Simulation summary

HoTl3 in Pm-3m, (111) surface, 5.4 Å film by DFT (r2SCAN) (remark: doubtful) -> density of states within about 0.2 eV of the Fermi level 1.216 states/eV per atom, spin polarisation near the Fermi level -42.66 %